Ga$_2$AlBN$_4$ [Cm, monoclinic], pressure: 3 GPa | rVV10 | computed smallest direct gap: 1.817 eV